{"formula": "InGa4AlP6", "sg": "R3", "case": "+1% (0001) biaxial strain", "xc": "MACE-MPA-0 (machine-learned potential)", "energy relative to the unstrained structure [meV per atom]": 2.244, "⟨σ_∥⟩ (tension positive) [GPa]": 1.619}
{"formula": "Ti2Si3C5", "sg": "R3m", "case": "(0001) plane strained biaxially by +3%, remaining dimensions unchanged", "xc": "MACE-MPA-0 (machine-learned potential)", "energy relative to the unstrained structure [meV per atom]": 28.12, "⟨σ_∥⟩ (tension positive) [GPa]": 11.85}
{"formula": "ordered Ge0.75Si0.25", "sg": "P-4m2", "case": "uniaxial strain ε = -1.5% along [100]", "xc": "Tersoff (force field)", "energy relative to the unstrained structure [meV per atom]": 2.237, "uniaxial tensile stress (negative in compression) [GPa]": -2.164}
{"formula": "3C-SiC", "sg": "F-43m", "case": "+1% biaxial strain in the (001) plane, other dimensions held", "xc": "GGA-PBEsol", "energy relative to the unstrained structure [meV per atom]": 3.277, "⟨σ_∥⟩ (tension positive) [GPa]": 5.056}